First-principles data

Calculations on the (110) face of GeMgSb₂ in I-42d (Sb termination above MgGe, from the bulk band edges) with HSE06 yield an ionization energy of 4.93 eV. With HSE06, we obtain for the (001) face of OSi₂Sr₆ in P2₁/c (half a plane of O termination above 2 Sr, from the bulk band edges) an ionization energy of 2.65 eV. With HSE06, we obtain for the (001) surface of Ba3Te4O11 in P-1 (ending in Te over BaO3, from the bulk band edges) an ionization energy of 5.70 eV. Calculations on the (100) face of AsPSr₂Zn in Cmc2₁ (AsPSr2Zn termination above AsPSr2Zn, from the bulk band edges) with r2SCAN+rVV10 yield an ionization energy of 3.59 eV.